{"compound": "Bi3Zr12Hf", "space_group": "Pmmm", "method": "r²SCAN", "electrons per atom (filled shells, Hf 5d)": 3.0, "band centre from the Fermi level (filled shells, Hf 5d) [eV]": -1.11, "electrons per atom (filled shells, Zr 4d)": 3.2, "band centre from the Fermi level (filled shells, Zr 4d) [eV]": -1.33, "electrons per atom (filled shells, Bi 6s)": 1.6, "band centre from the Fermi level (filled shells, Bi 6s) [eV]": -11.79}
{"compound": "Fe6Ba7S14", "space_group": "C2/c", "method": "HSE", "calculated least direct gap [eV]": 2.50}